First-principles data

HSE06 hybrid DFT run on cubic BN, N vacancy, q = +3 (remark: a lower structure may have been missed; this charge state may not be the stable one) finished: distance from the vacancy site to its 4 nearest B neighbors = 1.91 Å